Computed values

HSE06 gives Mg₂Pd₂Al (Immm, no. 71) a N(E) within ~0.2 eV of E_F of 0.335 states/eV per atom.